HSE06 run on Ga dangling bond (backed by two As and one O) with added NH2 near the interface of Al2O3 on cation-terminated In0.5Ga0.5As(001), 0.3 Å into the In0.5Ga0.5As from interface 2, the lower cation-terminated (001) face of In0.5Ga0.5As against Al2O3 (remark: one site in one model; the passivant also bonds to other atoms) finished: net spin polarization N↑ − N↓ in charge state 0 = 0.00 μ_B
HSE06 run on Al dangling bond (backed by three N) with added NH2 near the interface of Si3N4 on the polar faces of Al0.25Ga0.75N, 0.7 Å into the Al0.25Ga0.75N from interface 1, the metal face, (0001), of Al0.25Ga0.75N against Si3N4 (remark: one site in one model; its depth differs with its charge) finished: net spin polarization N↑ − N↓ in charge state 0 = 0.00 μ_B